third intermediate in the aqueous cleavage of the Si-N bond of SiF3-NHSiH3 (a cluster model of silicon nitride) by water (helped by H2SO4), 3 further explicit waters, etchant at 1 mol/L, its parts already together, associative path; at this point: adduct by ωB97M-V/SMD//B3LYP-D4 => Wiberg bond index (WBI) for the Si-N bond to the departing group 0.47, IAO charge on the central Si atom 1.95 e, partial charge on the leaving nitrogen from intrinsic atomic orbital analysis -0.93 e
first intermediate in the aqueous cleavage of the Si-N bond of SiF3-NHSiH3 (a cluster model of silicon nitride) by water (helped by NH4⁺), 3 further explicit waters, etchant at 1 mol/L, associative path; at this point: adduct by ωB97M-V/SMD//B3LYP-D4 => Wiberg bond index (WBI) for the Si-N bond to the departing group 0.76, IAO charge on the central Si atom 1.98 e, partial charge on the leaving nitrogen from intrinsic atomic orbital analysis -1.20 e, Si-O Wiberg bond order (new bond) 0.55
second transition state in the aqueous cleavage of the Si-N bond of Si(OH)3-NH2 (a cluster model of silicon nitride) by water, no further explicit waters, etchant at 1 mol/L, associative path; at this point: Si-N breaks by ωB97M-V/SMD//B3LYP-D4 => Wiberg bond index (WBI) for the Si-N bond to the departing group 0.14, IAO charge on the central Si atom 1.92 e, partial charge on the leaving nitrogen from intrinsic atomic orbital analysis -0.83 e
seventh transition state in the aqueous cleavage of the Si-N bond of Si(NH2)2(OH)-NHSiH3 (a cluster model of silicon nitride) by water (helped by H3PO4), 3 further explicit waters, etchant at 1 mol/L, associative path; at this point: H transfer by ωB97M-V/SMD//B3LYP-D4 => Wiberg bond index (WBI) for the Si-N bond to the departing group 0.47, IAO charge on the central Si atom 1.80 e, partial charge on the leaving nitrogen from intrinsic atomic orbital analysis -0.94 e
third transition state for Si–N bond breaking in silicon nitride wet etching by aqueous OH⁻ (cluster model Si(NH2)2(OH)-NHSiH3), 3 further explicit waters, etchant at 1 mol/L, associative path; at this point: Si-N breaks by ωB97M-V/SMD//B3LYP-D4 => Wiberg bond index (WBI) for the Si-N bond to the departing group 0.20, IAO charge on the central Si atom 1.79 e, partial charge on the leaving nitrogen from intrinsic atomic orbital analysis -0.99 e
the second transition state in the aqueous cleavage of the Si-N bond of Si(NH2)3-N(SiH3)2 (a cluster model of silicon nitride) by NH2O⁻, 3 further explicit waters, etchant at 1 mol/L, associative path; at this point: Si-N breaks by ωB97M-V/SMD//B3LYP-D4 => Wiberg bond index (WBI) for the Si-N bond to the departing group 0.14, IAO charge on the central Si atom 1.75 e, partial charge on the leaving nitrogen from intrinsic atomic orbital analysis -1.37 e
fifth transition state in the aqueous cleavage of the Si-N bond of Si(NH2)3-NHSi(NH2)3 (a cluster model of silicon nitride) by HF with H3O⁺, 3 further explicit waters, etchant at 1 mol/L, its parts already together, associative path; at this point: H transfer by ωB97M-V/SMD//B3LYP-D4 => Wiberg bond index (WBI) for the Si-N bond to the departing group 0.62, IAO charge on the central Si atom 1.77 e, partial charge on the leaving nitrogen from intrinsic atomic orbital analysis -1.19 e
third intermediate in the aqueous cleavage of the Si-N bond of Si(NH2)3-NHSiH3 (a cluster model of silicon nitride) by water (helped by ethylenediamine), 3 further explicit waters, etchant at 1 mol/L, associative path; at this point: adduct by ωB97M-V/SMD//B3LYP-D4 => Wiberg bond index (WBI) for the Si-N bond to the departing group 0.74, IAO charge on the central Si atom 1.72 e, partial charge on the leaving nitrogen from intrinsic atomic orbital analysis -1.18 e, Si-O Wiberg bond order (new bond) 0.61